Calculated properties

Formula; Symmetry; Case; Method; Change in net magnetic moment per vacancy [μB]
InBa2I; Cmcm; neutral iodine vacancy; r2SCAN+rVV10; 0.00
AgO; P21/c; neutral silver vacancy; r2SCAN meta-GGA; 0.00
CaIrIn2; Cmcm; neutral In vacancy; r2SCAN meta-GGA; 0.00
Ti3Pb2O8; C2/m; neutral titanium vacancy; r2SCAN+rVV10; 0.00